Calculated properties

DFT-r2SCAN predicts that interstitial O near the interface of amorphous Al2O3 on amorphous InGa3Zn2O8 (6.9 Å into the amorphous InGa3Zn2O8 from interface 2, bonded to 2 O at charge +2, bonded to 1 Ga + 2 In at charge -2) (remark: one site in one model; shallow levels aren't counted; includes a wider rearrangement of the stack; the defect moves or rebonds away from this site; its depth differs with its charge) has a stable charge with the Fermi level at the VBM of amorphous InGa3Zn2O8 of 2 e and a stable charge with the Fermi level at the CBM of amorphous InGa3Zn2O8 of -2 e.